| Crystal | Symmetry | Theory | Volume [Å³ per atom] |
|---|---|---|---|
| Ta2Ru2CN3 | Pmm2 | MACE-MPA-0 (machine-learned potential) | 10.3 |